HSE06 gives rhombohedral CsGeBr$_3$ a calculated minimum direct band gap of 1.53 eV.